With rev-vdW-DF2, we obtain for HCOOH(ads) → CHOH(ads) + O(ads) on Mo(321) at a N(CH3)2 precoverage of 3.6 nm⁻² (1.11 nm² cell) (remark: this method missed its lab check on clean surfaces' barriers) an activation barrier from the adsorbed reactant of 0.47 eV and an energy of the transition state less that on the clean surface, both relative to the gas of 0.35 eV.

With r2SCAN+rVV10//rev-vdW-DF2, we obtain for the reaction Rh(EtCp)(CO)2* → Rh(CO)2* + (EtCp)* on Rh(111) precovered with 5.7 NH per nm² (1.57 nm² cell) (remark: the same calculation in rev-vdW-DF2 missed its lab check on clean surfaces' barriers; DFT didn't follow the whole path; the slab's lower magnetic state isn't used) an activation barrier from the adsorbed reactant of 1.43 eV, an energy of the transition state relative to the gas-phase reactant of -1.57 eV and an energy of the transition state less that on the clean surface, both relative to the gas of 2.09 eV.

With RPBE//rev-vdW-DF2, we obtain for the reaction Ir(Me-amd)(CO)2* → Ir(CO)2* + Me-amd* on Ir(111) precovered with 5.0 C2H5 per nm² (1.61 nm² cell, Me-amd: N,N'-dimethylacetamidinate) (remark: the barrier may be far too high, as the path may not begin at the reactant's lowest pose; the saddle has no imaginary mode on a rigid slab; the saddle is mainly another motion than the bond's breaking; the reactant is unbound in this method, so this means little) an activation barrier from the adsorbed reactant of 2.29 eV.

Calculations on the reaction Ni(CH2CHCH2)(Cp)* → Ni(CH2CHCH)(Cp)* + H* on Ni/Si-terminated NiSi(111) precovered with 7.8 Ni per nm² (1.16 nm² cell) with optB88-vdW//rev-vdW-DF2 (remark: the same calculation in rev-vdW-DF2 missed its lab check on clean surfaces' barriers; an adsorbed state may be short-lived; the barrier may be far too high, as the path may not begin at the reactant's lowest pose) yield an activation barrier from the adsorbed reactant of 0.91 eV.

With optB88-vdW//rev-vdW-DF2, we obtain for the ligand-loss step Al(CH3CH(CH2)CH3)F_ads → AlF_ads + CH3CH(CH2)CH3_ads on the Al/Ru-terminated RuAl(110) slab (remark: the same calculation in rev-vdW-DF2 missed its lab check) an activation barrier from the adsorbed reactant of 0.05 eV.

With r2SCAN+rVV10//rev-vdW-DF2, we obtain for the reaction Ru(CH2CHCHCH2)(PhEt)* → Ru(CH2CHCHCH)(PhEt)* + H* on Ru(0001) precovered with 1.3 PhEt per nm² (1.59 nm² cell, PhEt: ethylbenzene) (remark: the same calculation in rev-vdW-DF2 missed its lab check on clean surfaces' barriers; an adsorbate's ring lies on the surface, and has nearly left its metal) an activation barrier from the adsorbed reactant of 0.26 eV.

With RPBE//rev-vdW-DF2, we obtain for the reaction SiH2Cl2* → SiH2Cl* + Cl* on Si-terminated MnP-type RhSi(011) (axes b < a < c) precovered with 8.8 Cl per nm² (1.58 nm² cell) (remark: the reactant is unbound in this method, so this means little) an activation barrier from the adsorbed reactant of 2.80 eV.

With rev-vdW-DF2, we obtain for the reaction Co(tmeda)Cl2* → Co(tmeda)Cl* + Cl* on Si-terminated CoSi2(111) precovered with 2.7 N(CH3)2 per nm² (1.49 nm² cell, tmeda: tetramethylethylenediamine) (remark: this method missed its lab check on clean surfaces' barriers; a bond is so stretched that an adsorbate may be little more than its pieces; includes a transfer of charge that depends on the cell, and is probably overstated; only an estimate, as no saddle converged) an activation barrier from the adsorbed reactant of 0.12 eV.